DFT results

[rev-vdW-DF2 on r2SCAN+rVV10 geometries] one HF molecule on free-standing graphene with a six-atom hole (one ring) (remark: r2SCAN+rVV10 missed its lab check on the few such cases measured; the molecule can also react with the sheet): physisorption energy E_phys (negative if exothermic) = -0.238 eV